Simulation summary

compound; case; method; remark; result
hydroxylated monoclinic HfO₂(-111) with 2.3 singly coordinated and 2.3 bridging OH per nm², after OH-for-Cl exchange at 3.1 per nm²; one impact of a neutral 25 eV Ar atom, incident along the normal, on a line that passes 0.33 Å from Hf 1.4 Å below the top and 1.66 Å from O 0.9 Å below the top, slab at 0 K, depths below the host's highest atom, negative above it; r²SCAN molecular dynamics; one trajectory, not a mean; "potential energy change at 38 fs 5.10 eV; potential energy change at 47 fs 4.26 eV; potential energy change at 56 fs 6.42 eV; potential energy change at 65 fs 8.15 eV; potential energy change at 83 fs 8.12 eV; potential energy change at 92 fs 8.87 eV"
(100) surface of silicon, initially bare with p(2×2) buckled dimers, after addition of 13.5 fluorine atoms per square nanometer; one impact of a neutral 25 eV H atom, incident along the normal, on a line that passes 0.72 Å from F 1.0 Å above the top and 1.81 Å from Si 0.2 Å below the top, slab at 0 K, depths below the host's highest atom, negative above it; r²SCAN molecular dynamics; one trajectory, not a mean; "potential energy change at 0.1 fs -0.01 eV; potential energy change at 1 fs 0.03 eV; potential energy change at 2 fs 0.34 eV; potential energy change at 2.9 fs 1.30 eV; potential energy change at 3.8 fs 2.71 eV; potential energy change at 4.8 fs 1.38 eV"
reconstructed, unterminated β-Si₃N₄(0001) slab; recoil ejection of Si from the surface, kick along the outward normal to the Si atom, which has 3 Si-N bonds to the surface and lies 0.66 Å below the highest atom, 1.50 nm² cell at 0 K, one trajectory after a recoil of 17.81 eV; r²SCAN molecular dynamics; -; "potential energy change at 4.96 fs 1.85 eV; potential energy change at 10.27 fs 3.32 eV; potential energy change at 14.92 fs 4.74 eV; potential energy change at 20.92 fs 6.73 eV; potential energy change at 27.77 fs 9.02 eV; potential energy change at 34.46 fs 10.54 eV"
initially adsorbate-free Al(111) slab with O added at an areal density of 3.6 nm⁻²; recoil ejection of Al from the surface, kick along the outward normal to the Al atom, which has 6 Al-Al and 2 Al-O bonds to the surface and lies 0.61 Å below the highest atom, 0.83 nm² cell at 0 K, one trajectory after a recoil of 6.779 eV; r²SCAN molecular dynamics; -; "potential energy change at 7.82 fs 0.33 eV; potential energy change at 15.87 fs 0.62 eV; potential energy change at 22.83 fs 1.26 eV; potential energy change at 31.91 fs 2.27 eV; potential energy change at 42.25 fs 3.08 eV; potential energy change at 52.24 fs 3.81 eV"
reconstructed variant of F-bearing amorphous SiO₂; recoil ejection of SiF from the surface, kick along the outward normal to the group SiF as a whole, which has 3 Si-O bonds to the surface and whose Si lies 1.22 Å below the highest atom, 1.45 nm² cell at 0 K, one trajectory after a recoil of 23.14 eV; r²SCAN molecular dynamics; a learned potential made the glass; "potential energy change at 5.57 fs 2.83 eV; potential energy change at 11.29 fs 6.90 eV; potential energy change at 18.46 fs 10.42 eV; potential energy change at 26.48 fs 12.61 eV; potential energy change at 37.3 fs 14.54 eV; potential energy change at 50.9 fs 16.38 eV"
initially adsorbate-free Cu(110) slab with Br added at an areal density of 1.4 nm⁻²; recoil ejection of Br from the surface, kick along the outward normal to the Br atom, which has 2 Br-Cu bonds to the surface and is outermost, 0.72 nm² cell at 0 K, one trajectory after a recoil of 3.864 eV; r²SCAN molecular dynamics; -; "potential energy change at 17.26 fs 0.60 eV; potential energy change at 37.84 fs 1.50 eV; potential energy change at 62.62 fs 2.26 eV; potential energy change at 87.49 fs 2.71 eV; potential energy change at 122.26 fs 2.95 eV"
clean MgO(100) surface; one impact of a neutral 50 eV Ar atom, incident along the normal, on a line that passes 1.09 Å from O at the top and 1.11 Å from Mg at the top, slab at 0 K, depths below the host's highest atom, negative above it; r²SCAN molecular dynamics; "the total energy wasn't well conserved; one trajectory, not a mean"; "potential energy change at 23.1 fs 19.09 eV; potential energy change at 32.2 fs 21.00 eV; potential energy change at 125.9 fs 28.45 eV; potential energy change at 169.5 fs 23.43 eV; potential energy change at 202.3 fs 19.00 eV; potential energy change at 234.2 fs 18.16 eV"
free monolayer of h-BN; one impact of a neutral 35 eV Ar atom, incident along the normal, aimed at a point 0.1 Å from the middle of the widest gap between the top atoms, on a line that passes 1.35 Å from N at the top and 1.38 Å from B at the top, slab at 0 K, depths below the host's highest atom, negative above it; r²SCAN molecular dynamics; one trajectory, not a mean; "potential energy change at 1 fs -0.02 eV; potential energy change at 6 fs 0.32 eV; potential energy change at 11.1 fs 2.81 eV; potential energy change at 16.6 fs 11.82 eV; potential energy change at 19.2 fs 16.32 eV; potential energy change at 26.3 fs 19.51 eV"